## otherwise H-covered 4H-SiC(0001), reaction NH2* → NH* + H* (decomposition of an adsorbed fragment; the group's H moves to a surface Si atom that is two bonds from its site) at two neighbouring top atoms (Si-NH2 and bare Si), slab model with a 0.98 nm² lateral cell
ωB97M-V//r2SCAN+rVV10 with a CCSD(T) cluster correction results
remark: r2SCAN+rVV10 missed its lab check on barriers
activation barrier: 1.96 eV
reverse barrier: 0.90 eV

## the gas-phase reaction AlEt2Cl + NH3 → AlEtCl(NH2) + C2H6
ωB97M(2)//PBE0-D3(BJ) results
remark: not checked against measurements
reaction enthalpy at 298 K: -103.6 kJ/mol